DFT results

At the DFT-PBEsol level, La2 N4 O1 Si2 [P2_1] shows a density of 5.53 g/cm³ and an energy above competing phases of 60 meV/atom. At the DFT-r2SCAN level, N4 Ti5 [I4/m] shows a density of 5.19 g/cm³, an energy above competing phases of 13 meV/atom, a cohesive energy of 6.54 eV/atom and a states at Fermi level of 0.47 per eV per atom. According to r2SCAN+U, rhombohedral perovskite LaCuO3 has a largest atomic moment of 0.79 μB, a magnetisation of 0.00 T and a lead of parallel spins over the best other order of -184 meV per magnetic atom. At the DFT-r2SCAN level, Al6 Ca2 Cu3 Zn8 [R-3m] shows a phonon-limited resistivity at 300 K of 14.6 μΩ cm. At the DFT-r2SCAN level, NaV2Co2Sb3 [P3m1] shows a density of 6.43 g/cm³, an energy above competing phases of 36 meV/atom and a cohesive energy of 3.70 eV/atom. At the G0W0 from r2SCAN, with spin-orbit coupling where it matters, at 300 K level, MgIn3Sb3Te [R3m] (start: r²SCAN, carriers: electrons) shows a density-of-states mass of the electrons by G0W0 of 0.08 mₑ. According to PBEsol, with independent particles, Pt6InSn [P4/mmm] (gap: HSE06) has a thickness for an optical density of 3 at 193 nm of 56 nm, a film's refractive index n at 193 nm of 2.00 and a film's extinction coefficient k at 193 nm of 1.90. At the DFT-r2SCAN level, Mg1 Sb3 Sn2 [Immm] shows a bulk modulus of 54 GPa. According to DFT-r2SCAN, the Ir1 Nb1 Ni1 (201) surface [Pnma] (ISPIN = 1) has a surface energy of 2.51 J/m2. According to HSEsol, Ba3Sr2In2Se6 [R-3m] has a calculated band gap of 1.02 eV. At the DFT-HSE06 level, O16 Pb2 Te7 [P3] shows a net moment of 0.00 μB/atom. According to Boltzmann equation in r2SCAN+rVV10, In11 N12 Y1 [Cmc2_1] has a mean width of the phonons, as a share of their frequency, at 300 K by the Boltzmann equation in r2SCAN of 0.27 %.